{"formula": "the gas-phase reaction BMe2(OCH2CF3) → BMe2 + OCH2CF3", "xc": "a collision-limit estimate on ωB97M-V//PBE0-D3(BJ)", "remark": "not checked against measurements", "log₁₀ of the upper-bound high-pressure-limit rate coefficient in s⁻¹ at 200 °C": -43.5, "log₁₀ of the upper-bound high-pressure-limit rate coefficient in s⁻¹ at 300 °C": -32.3, "log₁₀ of the upper-bound high-pressure-limit rate coefficient in s⁻¹ at 400 °C": -24.5}